Computed values

r²SCAN+rVV10 predicts that TiCl4 on GaN(0001) terminated by a 3:1 mix of OH and H2O on the top Ga atoms (molecularly adsorbed at 0.95 per nm²) (remark: partly dissociated, with a bond stretched by over 18%; the slab has an unscreened polarization field; the surface is metastable, as it has a lower form; a bond of the surface opens) has a shortest bond from adsorbate Cl to surface Ga of 2.25 Å, a shortest bond from adsorbate Ti to surface O of 1.77 Å, a shortest hydrogen bond (O-H···Cl, from the surface's H to the acceptor) of 2.03 Å and a largest change in Ti-Cl bond length on adsorption of 0.572 Å.
transition-state theory on optB88-vdW//r²SCAN+rVV10 predicts that the reaction O-H* + MoO2Cl2 → O-MoO2Cl* + HCl at a full inhibitor layer of hexafluoroacetylacetone (enol) (bound by Hhfac + OH* → C5HO2F6* + H2O; 2.7 per nm²) on OH-terminated amorphous Al2O3 (7.2 OH nm⁻²) (lateral cell area 1.11 nm², under 10 Pa of gas) (remark: not checked against measurements; one patch of a glass that a learned potential made; the slab has a lower form; with estimated vibrations) has a Arrhenius activation energy of the reaction from the adsorbed state (400 °C) of 1.36 eV, a log10 of the rate constant of the reaction from the adsorbed state in s⁻¹ (400 °C) of 1.4, a log10 of the reverse rate constant in s⁻¹ (400 °C) of 7.9 and a log10 of the reaction probability per collision (400 °C) of -11.8.
r²SCAN+rVV10 predicts that one Re atom on free-standing pristine monolayer 1H-MoSe2 (remark: not checked against measurements) has a barrier to pass through the sheet from its deepest site of 1.24 eV.
scalar-relativistic LDA gives the C–La pair (neutral atoms, isolated) (lowest electronic state found, relative to the separated-atom limit) (remark: not checked against measurements) an interaction energy (0.15 Å apart) of 10976.7 eV, an interaction energy (0.2 Å apart) of 6286.5 eV, an interaction energy (0.25 Å apart) of 3870.5 eV, an interaction energy (0.3 Å apart) of 2544.6 eV, an interaction energy (0.35 Å apart) of 1766.4 eV and an interaction energy (0.4 Å apart) of 1268.2 eV.